{"formula": "NbTaZr₂Ge₂", "sg": "Immm", "case": "+3% biaxial strain in the (001) plane", "xc": "r²SCAN", "longest Nb–X distance (X = first-shell neighbor) [Å]": 2.818, "strain component in the direction normal to (001) [%]": -1.597}